Computed values

orthorhombic ScTeCl (Cmcm, orthorhombic) | derived from perturbation theory for the dielectric response (r²SCAN) | largest principal refractive index 3.06 | largest principal Born charge of Sc 5.16 e
tetragonal Sr2IrNbO6 (I4/m, tetragonal) | derived from perturbation theory for the dielectric response (r²SCAN) | largest principal refractive index 2.60 | largest principal Born charge of Nb 8.87 e